First-principles data

Calculations on α-sodium aluminate (space group R-3m) (temp. 600 K) with r2SCAN yield a frequency below which heat is carried in 100 nm grains (50%) of 234 cm-1 and a frequency below which heat is carried in 100 nm grains (90%) of 486 cm-1.